1. SnS₂ [P3̄m1], 1T, (0001)[11̄00] shear, other stresses relaxed: r2SCAN+rVV10 (remark: the indices depend on the axes' setting, which may be turned 180° about c from the usual one) true shear stress (at 1.4% shear strain) 0.12 GPa, true shear stress (at 3.5% shear strain) 0.26 GPa, true shear stress (at 5.2% shear strain) 0.34 GPa, true shear stress (at 6.1% shear strain) 0.36 GPa, true shear stress (at 7% shear strain) 0.37 GPa, true shear stress (at 8% shear strain) 0.38 GPa
2. IrO₂ [P4₂/mnm], rutile type, shear system (010)[001], other stress components held at zero: RPBE true shear stress (at 40.2% shear strain) 31.4 GPa, true shear stress (at 41.1% shear strain) 31.1 GPa, true shear stress (at 42% shear strain) 30.0 GPa
3. WC [P6̄m2], structure type WC, shear plane (0001), shear direction [11̄00], constant 8 GPa confining pressure, otherwise relaxed, stress and strain zeroed after hydrostatic loading: GGA-PBEsol true shear stress (at 17.5% shear strain) 39.0 GPa, true shear stress (at 21% shear strain) 35.4 GPa
4. BeSe [F-43m], in shear on (111) along [-1-12], other stresses relaxed: GGA-PBEsol true shear stress (at 1.4% shear strain) 0.64 GPa, true shear stress (at 3.5% shear strain) 1.65 GPa, true shear stress (at 7% shear strain) 3.44 GPa, true shear stress (at 10.5% shear strain) 5.32 GPa, true shear stress (at 14% shear strain) 7.26 GPa, true shear stress (at 17.5% shear strain) 9.16 GPa
5. CdTe [F4̄3m], under (001)[100] shear, all other stress components relaxed: RPBE true shear stress (at 21% shear strain) 3.54 GPa, true shear stress (at 24.5% shear strain) 4.05 GPa, true shear stress (at 28% shear strain) 4.48 GPa, true shear stress (at 29.5% shear strain) 4.61 GPa, true shear stress (at 31.5% shear strain) 4.45 GPa, true shear stress (at 35% shear strain) 3.50 GPa
6. ZrN [Fm3̄m], under (111)[11̄0] shear, all other stress components relaxed: RPBE true shear stress (at 21% shear strain) 24.9 GPa, true shear stress (at 24.5% shear strain) 25.2 GPa, true shear stress (at 26.2% shear strain) 24.9 GPa, true shear stress (at 28% shear strain) 24.2 GPa
7. Pt [Fm3̄m], under (110)[11̄0] shear, all other stress components relaxed: GGA-PBEsol (remark: sensitive to the electronic smearing; past the first instability in r2SCAN) true shear stress (at 7% shear strain) 3.19 GPa, true shear stress (at 10.5% shear strain) 3.99 GPa, true shear stress (at 14% shear strain) 4.37 GPa, true shear stress (at 17.5% shear strain) 4.63 GPa, true shear stress (at 21% shear strain) 4.80 GPa, true shear stress (at 22.8% shear strain) 4.70 GPa
8. SnAu [P6₃/mmc], NiAs structure, sheared on the (0001) plane in the [11̄00] direction, all other stresses zero: RPBE true shear stress (at 1.4% shear strain) 0.32 GPa, true shear stress (at 3.5% shear strain) 0.77 GPa, true shear stress (at 7% shear strain) 1.42 GPa, true shear stress (at 10.5% shear strain) 1.93 GPa, true shear stress (at 12.2% shear strain) 2.08 GPa, true shear stress (at 13.1% shear strain) 2.11 GPa
9. ZrC [Fm3̄m], under (110)[11̄0] shear, all other stress components relaxed: r²SCAN (remark: past the first instability in r2SCAN) true shear stress (at 14% shear strain) 22.0 GPa, true shear stress (at 17.5% shear strain) 25.4 GPa, true shear stress (at 21% shear strain) 27.7 GPa, true shear stress (at 24.5% shear strain) 29.0 GPa, true shear stress (at 28% shear strain) 29.6 GPa, true shear stress (at 31.5% shear strain) 29.1 GPa
10. ScAl₃ [Pm3̄m], L1_2 structure, at 4 GPa hydrostatic pressure, shear on (111) along [112̄], other stresses relaxed, stress and strain measured from the pressurized state: RPBE true shear stress (at 19.9% shear strain) 6.90 GPa, true shear stress (at 21% shear strain) 6.90 GPa, true shear stress (at 22.8% shear strain) 6.67 GPa, true shear stress (at 24.5% shear strain) 6.09 GPa
11. CdS [P63mc], wurtzite structure, in shear on (0001) along [2-1-10], other stresses relaxed: GGA-PBEsol true shear stress (at 1.4% shear strain) 0.21 GPa, true shear stress (at 3.5% shear strain) 0.53 GPa, true shear stress (at 7% shear strain) 1.03 GPa, true shear stress (at 10.5% shear strain) 1.51 GPa, true shear stress (at 14% shear strain) 1.93 GPa, true shear stress (at 17.5% shear strain) 2.29 GPa
12. AlFe [Pm3̄m], under (112)[1̄1̄1] shear, all other stress components relaxed: r²SCAN (remark: a lower, probably false magnetic state was set aside; run without spin, though a magnetic state lies lower at the highest stress) true shear stress (at 1.4% shear strain) 1.27 GPa, true shear stress (at 3.5% shear strain) 3.10 GPa, true shear stress (at 7% shear strain) 5.95 GPa
13. Ge [Fd3̄m], periodically ordered alloy containing 1 Ga_Ge per 16 Ge lattice sites, neutral Ge₁₅Ga supercell, space group F4̄3m, (111)[112̄] shear, all other stress components relaxed: RPBE true shear stress (at 21% shear strain) 4.60 GPa, true shear stress (at 24.5% shear strain) 4.88 GPa, true shear stress (at 26.2% shear strain) 4.91 GPa, true shear stress (at 28% shear strain) 4.88 GPa, true shear stress (at 31.5% shear strain) 4.71 GPa
14. Co [P6₃/mmc], under (112̄0)[0001] shear, all other stress components relaxed: RPBE (remark: past the first instability in PBEsol) true shear stress (at 12.2% shear strain) 8.48 GPa, true shear stress (at 14% shear strain) 8.91 GPa, true shear stress (at 15% shear strain) 8.98 GPa, true shear stress (at 15.8% shear strain) 8.93 GPa, true shear stress (at 16.6% shear strain) 8.73 GPa, true shear stress (at 17.5% shear strain) 8.39 GPa
15. GaSb [F4̄3m], relaxed (111)[112̄] shear, constant hydrostatic P = 4 GPa, stress and strain measured from the pressurized state: r²SCAN true shear stress (at 21% shear strain) 3.62 GPa, true shear stress (at 24.5% shear strain) 3.65 GPa, true shear stress (at 26.3% shear strain) 3.67 GPa, true shear stress (at 28% shear strain) 3.66 GPa, true shear stress (at 29.8% shear strain) 3.60 GPa, true shear stress (at 31.5% shear strain) 3.50 GPa
16. TaN [P6̄2m], ε phase, (011̄0)[21̄1̄0] shear, other stress components relaxed: GGA-PBEsol true shear stress (at 1.4% shear strain) 2.33 GPa, true shear stress (at 3.5% shear strain) 5.81 GPa, true shear stress (at 7% shear strain) 11.5 GPa, true shear stress (at 10.5% shear strain) 16.9 GPa, true shear stress (at 14% shear strain) 21.9 GPa, true shear stress (at 17.5% shear strain) 26.6 GPa
17. Al₃Ir [P6₃/mmc], Na₃As structure, sheared on the (112̄0) plane in the [11̄00] direction, all other stresses zero: GGA-PBEsol true shear stress (at 17.5% shear strain) 6.36 GPa, true shear stress (at 18.4% shear strain) 6.17 GPa, true shear stress (at 19.2% shear strain) 2.42 GPa, true shear stress (at 21% shear strain) 1.01 GPa
18. CuAl2 [I4/mcm], C16 structure, in shear on (110) along [001], other stresses relaxed: RPBE true shear stress (at 1.4% shear strain) 0.42 GPa, true shear stress (at 3.5% shear strain) 0.99 GPa, true shear stress (at 7% shear strain) 1.76 GPa, true shear stress (at 10.5% shear strain) 2.32 GPa, true shear stress (at 14% shear strain) 3.71 GPa, true shear stress (at 17.5% shear strain) 4.98 GPa
19. Mo₂C [Pbcn], ζ-Fe₂N type, a < c < b, (010)[001] shear, other stresses relaxed: r²SCAN true shear stress (at 1.4% shear strain) 2.10 GPa, true shear stress (at 3.5% shear strain) 5.20 GPa, true shear stress (at 7% shear strain) 9.98 GPa, true shear stress (at 10.5% shear strain) 13.9 GPa, true shear stress (at 14% shear strain) 16.7 GPa, true shear stress (at 17.5% shear strain) 18.7 GPa
20. InSb [F4̄3m], under (111)[11̄0] shear, all other stress components relaxed: RPBE true shear stress (at 1.4% shear strain) 0.22 GPa, true shear stress (at 3.5% shear strain) 0.53 GPa, true shear stress (at 7% shear strain) 1.05 GPa, true shear stress (at 10.5% shear strain) 1.52 GPa, true shear stress (at 14% shear strain) 1.93 GPa, true shear stress (at 17.5% shear strain) 2.27 GPa
21. AlV₂C [P6₃/mmc], MAX phase, shear on the (0001) plane in the [11̄00] direction, all other stress components relaxed: RPBE true shear stress (at 1.4% shear strain) 2.01 GPa, true shear stress (at 3.5% shear strain) 4.93 GPa, true shear stress (at 7% shear strain) 9.24 GPa, true shear stress (at 8.8% shear strain) 10.9 GPa, true shear stress (at 10.5% shear strain) 12.1 GPa, true shear stress (at 11.8% shear strain) 12.5 GPa
22. BN [P6₃/mmc], layered hexagonal form, shear on (101̄0) in [1̄21̄0], remaining stress components zero: optB88-vdW (remark: past the first instability in r2SCAN+rVV10) true shear stress (at 3.5% shear strain) 11.9 GPa, true shear stress (at 7% shear strain) 23.6 GPa, true shear stress (at 10.5% shear strain) 34.9 GPa, true shear stress (at 14% shear strain) 45.7 GPa, true shear stress (at 17.5% shear strain) 56.0 GPa, true shear stress (at 21% shear strain) 65.2 GPa
23. Hf [P6₃/mmc], under (0001)[11̄00] shear, all other stress components relaxed: RPBE true shear stress (at 1.4% shear strain) 0.78 GPa, true shear stress (at 3.5% shear strain) 1.92 GPa, true shear stress (at 7% shear strain) 3.63 GPa, true shear stress (at 10.5% shear strain) 4.90 GPa, true shear stress (at 12.2% shear strain) 5.30 GPa, true shear stress (at 14% shear strain) 5.54 GPa